Calculations on trigonal MoZrN<sub>2</sub> [P31m, trigonal] with PET-OMat-S+D3(BJ) (machine-learned potential) yield an average volume per atom of 11.5 Å³/atom.
With rev-vdW-DF2, we obtain for Pb<sub>Ru</sub> in rhombohedral TlRuF<sub>6</sub> [R-3, rhombohedral] (1 in 4) a net magnetic moment of the simulation cell (spin only) of 8.001 μ_B and a largest on-site spin moment of 1.940 μ_B.
Calculations on orthorhombic Bi<sub>2</sub>CaO<sub>4</sub>(010) [Fdd2, orthorhombic] (8.9 Å film) with DFT (PBEsol) yield a nearest-neighbor distance averaged over all atoms of 2.162 Å, a slab thickness between the outermost nuclei of 7.173 Å and a min. internuclear distance of 2.108 Å.
With HISS, we obtain for a neutral Pd-on-Cu antisite in PdCuSn4 [Fmmm] (24-atom cell) a density of states N(E) averaged over approximately E<sub>F</sub> ± 0.4 eV of 0.330 states/eV per atom.
With DFT (r2SCAN), we obtain for Ta<sub>Nb</sub> in A15 IrNb<sub>3</sub> (1 in 24) a substitution energy E<sub>sub</sub> of -0.07 eV.
Calculations on monoclinic GeGaF<sub>5</sub> [C2/c, monoclinic] with DFT (r2SCAN) yield a formation energy per atom of -2.56 eV/atom.
Calculations on monoclinic Au<sub>6</sub>HfMg<sub>5</sub> [C2/m, monoclinic] with DFT (PBEsol) (remark: without LO-TO splitting) yield a maximum zone-center phonon frequency (no LO-TO splitting) of 260 cm^-1.
Calculations on Pb<sub>Ir</sub> in a sheet of IrSF (1 in 12) with r2SCAN+rVV10 yield a net magnetic moment of the simulation cell (spin only) of 1 μ_B and a largest on-site spin moment of 0.093 μ_B.
Calculations on tetragonal In<sub>2</sub>ZnLa<sub>3</sub> [P4/mmm, tetragonal] with WC (remark: without LO-TO splitting) yield a maximum zone-center phonon frequency (no LO-TO splitting) of 123 cm^-1.
With DFT (LDA), we obtain for monoclinic Sc<sub>7</sub>Y<sub>3</sub>(010) [C2/m, monoclinic] (4.7 Å film) a density of states N(E) averaged over approximately E<sub>F</sub> ± 0.2 eV of 2.986 states/eV per atom.
Calculations on Co<sub>Ni</sub> in tetragonal Ni<sub>2</sub>PdPtSi<sub>2</sub> [P4mm, tetragonal] (1 in 8) with DFT (PBEsol) yield a substitution energy E<sub>sub</sub> of 0.10 eV.
With DFT (LDA), we obtain for tetragonal BiCaO<sub>2</sub>I(100) [I4mm, tetragonal] (4.0 Å film) an ionization energy of 6.08 eV.